compound  case  theory  remark  (+5/+3) charge transition level above the VBM of amorphous La2O3 [eV]
O vacancy plus added NH near the interface between amorphous La2O3 and the amorphous SiO2 beneath it  d_int = 0.5 Å (in a-La2O3, from interface #1)  TASK  one site in one model; the glass itself may hold the carrier; the passivant doesn't stay bonded at the defect; includes a wider rearrangement of the stack; involves a charge at which the stack's own anions bond to each other; an unsure charge correction; its depth differs with its charge; the same calculation in HSE06 missed its lab check  0.75